single Sc atom on suspended single-layer 1H-NbS₂ with one V_S in the top face, transition-state structure for through-plane migration across the sheet | rev-vdW-DF2 | sheet distortion energy (E_dist) 4.33 eV
one Nb atom on free-standing monolayer h-BN with a six-atom hole (one ring) whose 6 rim atoms each carry one H, transition-state structure for through-plane migration across the sheet | r2SCAN+rVV10 | sheet distortion energy (E_dist) 2.77 eV
one Sb atom on free-standing monolayer 1H-MoSe2 with a vacancy of one Mo and three of its Se neighbours (cut from the upper face), at the transition state for passing through | r2SCAN+rVV10 | sheet distortion energy (E_dist) 1.74 eV
one V atom on free-standing monolayer 1H-WS2 with two S vacancies, one in each face and as close as they can be, at the transition state for passing through | r2SCAN+rVV10 | sheet distortion energy (E_dist) 4.39 eV